First-principles data

| Crystal | Method | Remark | Result |
|---|---|---|---|
| nickel disilicide/silicon(111) interface, with W segregated at the interface | DFT-r2SCAN | - | areal energy density of the interface 0.72 J/m2 |
| CuAu(101) deposited on corundum-type alumina(0001) | r²SCAN+rVV10 with HSE06 band edges | - | φBn 5.01 eV |
| C49 zirconium disilicide (021)/tetragonal bismuth oxyselenide (101) | r²SCAN+rVV10 | this method failed a lab check: work of separation | separation work 0.73 J/m2 |
| P21/c MoO2(010) on Fd-3m Ge(100) | r²SCAN+rVV10 | this method failed a lab check: work of separation | separation work 1.32 J/m2 |
| cubic cobalt monosilicide (100)/cubic cobalt(II) oxide (100) interface | r²SCAN+rVV10 with HSE06 band edges | this method failed a lab check: a barrier's change between two metals on one substrate | φBn 1.76 eV; φBp 1.85 eV |
| MoNi₃/3C-SiC(110) interface | r²SCAN with HSE06 band edges | this method failed its lab check | φBn 0.54 eV; φBp 1.68 eV |
| I4/mmm WSi2(001) on I-42d CuPN2(101) | r²SCAN+rVV10 with HSE06 band edges | this method failed a lab check: a barrier's change between two metals on one substrate | φBn 2.04 eV; φBp 1.25 eV |
| crystalline HfV gate on hafnium oxide, interfacial oxygen 7 nm⁻² | r²SCAN with HSE06 band edges | a learned potential made the glass; doubtful | φBp 4.471 eV |